{"formula": "ScZrGe2", "sg": "P2/c, #13", "xc": "r2SCAN+rVV10", "density [g/cm³]": 6.23, "energy above competing phases [meV/atom]": 5, "cohesive energy [eV/atom]": 5.49, "states at Fermi level [per eV per atom]": 0.30}
{"formula": "majindeite (Mg2Mo3O8)", "xc": "HSE06", "net moment [μB/atom]": 0.0}
{"formula": "scheelite zirconium germanate", "xc": "r2SCAN, of the electrons alone, at long wavelengths", "refractive index": 2.128, "birefringence": 0.058}
{"formula": "WMoTeSe3", "sg": "Pmn21, #31", "xc": "HSE06", "volume [Å³/atom]": 24}